tetragonal intermetallic WPd3 in #123; MACE-MPA-0 (machine-learned potential); GH: 83.67 GPa; E_VRH: 220.7 GPa; second-order elastic constant C11: 356.8 GPa; second-order elastic constant C12: 119.2 GPa; second-order elastic constant C13: 149.2 GPa; second-order elastic constant C33: 282.6 GPa